DFT results

Formula & Symmetry & Case & Functional & Remark & Result \\
\hline
HfZr$_3$S$_6$Se$_2$ & Cm & - & DFT (PBEsol) & doubtful: it includes the strain energy of another functional's geometry & E$_{form}$ -1.57 eV atom⁻¹ \\
HfMoGe & Pnma & (100) slab, slab thickness = 10.4 Å & HISS+SOC & - & vacuum work function 3.10 eV \\
RbAuSeS$_2$ & C2/c & (100) slab, slab thickness = 12.1 Å & r2SCAN meta-GGA & doubtful: the cells may differ in a second way, such as a distortion that only some of them made, so their differences needn't come from the stated change & EA 3.25 eV \\
W$_3$Au & Pm-3n & - & optB86b-vdW & - & electronic DOS in a window of about ±0.4 eV centered on the Fermi energy 0.699 states/eV per atom \\